Calculated properties

compound & case & method & remark & result \\
\hline
a-InGaZnO$_4$ (cooling rate 3 K/ps) & O atom (bonded to 1 In, 1 Ga and 1 Zn; 3.05 Å from the defect) at an O vacancy (charge 0; the missing O was bonded to 2 In and 2 Zn; nearest metals In at 1.9 Å, In at 1.9 Å, Zn at 2.2 Å, Zn at 2.3 Å and Ga at 3.4 Å) & HSE06 on r2SCAN geometries & such values missed their lab check; a learned potential made the glass & ¹⁷O quadrupolar coupling constant C_Q 4.88 MHz \\
amorphous In-Zn-O with In:Zn = 5:1 & O atom (neighbours In at 2.15 Å (which has 5 O), In at 2.24 Å (6 O), In at 2.37 Å (4 O), In at 2.45 Å (6 O); 3.46 Å from the defect) at an O vacancy holding one H (charge -1; as H on metal; the missing O was bonded to 3 In; nearest metals In at 1.7 Å, In at 1.9 Å, In at 2.3 Å, Zn at 3.0 Å and In at 3.8 Å) & LAK on r2SCAN geometries & such values missed their lab check; a learned potential made the glass; it may ionize in a larger cell; metals trap two of the electrons, and in HSE06 such forms are almost never as stable as charge +1 & ¹⁷O quadrupolar coupling constant C_Q -2.97 MHz; EFG tensor asymmetry 0.49 \\
amorphous Ga-Zn-O with Ga:Zn = 5:1 & O atom (bonded to 3 Ga; 2.85 Å from the defect) at an O vacancy holding one H (charge +1; as H on metal; the missing O was bonded to 3 Ga; nearest metals Ga at 1.7 Å, Ga at 2.7 Å, Ga at 2.8 Å, Ga at 3.1 Å and Ga at 3.4 Å) & r2SCAN & such values missed their lab check; a learned potential made the glass & ¹⁷O quadrupolar coupling constant C_Q 6.44 MHz; EFG tensor asymmetry 0.31 \\
amorphous In-Ga-O with In:Ga = 1:2 & O atom (bonded to 1 In and 3 Ga; to 1 In and 2 Ga without the defect; 2.99 Å from the defect) at an O vacancy holding two H (charge 0; as two H on metals; the missing O was bonded to 3 Ga; nearest metals Ga at 1.9 Å, Ga at 2.3 Å, Ga at 2.4 Å, Ga at 2.9 Å and Ga at 3.0 Å) & LAK on r2SCAN geometries & such values missed their lab check; a learned potential made the glass & ¹⁷O quadrupolar coupling constant C_Q 3.28 MHz \\
amorphous In-Ga-O with In:Ga = 3:1 & O atom (bonded to 3 In; to 3 In and 1 Ga without the defect; 3.20 Å from the defect) at an O vacancy (charge +2; the missing O was bonded to 2 In and 2 Ga; nearest metals Ga at 2.2 Å, Ga at 2.3 Å, In at 2.3 Å, In at 2.4 Å and Ga at 3.6 Å) & r2SCAN & such values missed their lab check; a learned potential made the glass & ¹⁷O quadrupolar coupling constant C_Q 4.61 MHz; EFG tensor asymmetry 0.41 \\
amorphous In-Ga-O with In:Ga = 2:1 & O atom (bonded to 2 In and 1 Ga; 2.72 Å from the defect) at an O vacancy holding one H (charge +1; as H on metal; the missing O was bonded to 2 In and 2 Ga; nearest metals Ga at 1.8 Å, In at 2.2 Å, Ga at 2.3 Å, In at 2.4 Å and Ga at 3.4 Å) & HSE06 on r2SCAN geometries & such values missed their lab check; a learned potential made the glass; the structure isn't a minimum in HSE06 & ¹⁷O quadrupolar coupling constant C_Q 5.43 MHz \\
amorphous In-Ga-Zn oxide (In:Ga:Zn = 10:1:1) & O atom (bonded to 4 In; to 3 In without the defect; 2.74 Å from the defect) at an O vacancy with one H 2.5 Å away (charge -1; as H on metal; the missing O was bonded to 2 In and 1 Ga; the metals nearest to the vacant site are In at 1.4 Å, Ga at 1.6 Å, In at 2.2 Å, In at 3.2 Å and In at 3.5 Å) & LAK on r2SCAN geometries & such values missed their lab check; a learned potential made the glass; metals trap two of the electrons, and in HSE06 such forms are almost never as stable as charge +1 & ¹⁷O quadrupolar coupling constant C_Q 1.63 MHz \\
amorphous In-Ga-O with In:Ga = 1:5 & O atom (bonded to 1 In and 2 Ga at 1.84 to 2.24 Å), melt-quench model no. 3, without defects & LAK on r2SCAN geometries & such values missed their lab check; a learned potential made the glass & ¹⁷O quadrupolar coupling constant C_Q 5.08 MHz \\